1. Nb at the Σ19 (116)[1-10] symmetric tilt grain boundary in bcc Mo, substituting on the most open Mo site, one solute atom per 0.61 nm²: DFT (r2SCAN) (remark: this method missed its lab check) solute segregation energy, referenced to a substitutional site in bulk Mo (negative values favour segregation) -0.40 eV
2. Ti segregant at the O-terminated Mo(110)/SiO2(0001) coincidence interface (SiO2 as α-quartz), 1 solute per 1.19 nm², 17:6 surface unit cell match, twist angle 4.7°, SiO2 strain -0.9% and -4.3%: DFT (r2SCAN) (remark: not checked against measurements; an idealized interface, with no sites tried inside the SiO2; the partner has distorted) E_seg,min (from a bulk Mo substitutional site, negative if bound) -0.95 eV
3. interfacial Ta in the Mo(110)/N-TaN(0001) coincidence interface (N-terminated TaN, WC structure type), 1 solute per 1.05 nm², 15:14 surface unit cell match, twist angle 0.4°, TaN strain 1.4% and -0.7%: DFT (r2SCAN) (remark: not checked against measurements; an idealized interface, with no sites tried inside the TaN) E_seg,min (from a bulk Mo substitutional site, negative if bound) -0.61 eV
4. germanium segregated at the Mo(001)∥TiN(001) coincidence interface, most compressed Mo site, solute density 1/0.79 nm⁻², coincidence cell 8:9, twist 45°, ε(TiN) = -0.7%, -0.7%: DFT (r2SCAN) (remark: not checked against measurements; an idealized interface, with no sites tried inside the TiN) solute segregation energy, referenced to a substitutional site in bulk Mo (negative values favour segregation) -0.09 eV
5. Ti at the Mo(110)/Ru(0001) coincidence interface, substituting on the most open Mo site, one solute atom per 1.05 nm², matched at 15:16 surface cells, rotated by 24.7°, Ru strained by 3% and 0.9%: DFT (r2SCAN) (remark: not checked against measurements; an idealized interface, with no sites tried inside the Ru) solute segregation energy, referenced to a substitutional site in bulk Mo (negative values favour segregation) -0.09 eV
6. Re segregated to the coincidence interface between Mo(110) and Si-terminated 3C-SiC(111), on the most loosely packed Mo site, 0.84 nm²/solute, 6:5 matched surface cells, rotated 19.5°, SiC strained by 2.3%/0.2%: DFT (r2SCAN) (remark: not checked against measurements; an idealized interface, with no sites tried inside the SiC) solute segregation energy, referenced to a substitutional site in bulk Mo (negative values favour segregation) 0.25 eV